Computed values

With ωB97M-V/SMD//B3LYP-D4 with no outer waters, we obtain for aqueous [Ag(NH3)(H2O)3]⁺ (roughly tetrahedral, singlet) a Wiberg index of the silver–ammine bond of 0.27, a lowest Ag–O(H2O) WBI of 0.07 and a maximum Ag–OH₂ Wiberg bond index of 0.08.